First-principles data

crystal, symmetry, case, theory, remark, result
orthorhombic MgLa2Pd3As4, C222, "substitutional silver on the palladium site (4-fold site), sublattice concentration 1/9", vdW-DF2, doubtful: it relaxed to a cell whose proportions differ from the given one's by over 8%, density of states within about 0.4 eV of the Fermi level 0.345 states/eV per atom
tetragonal Y5Bi4Se, I4/m, "(100) slab, film 14.5 angstroms in thickness", r²SCAN+D3(BJ)-ATM+SOC, doubtful: it includes the strain energy of another functional's geometry, surface energy 0.88 J/m²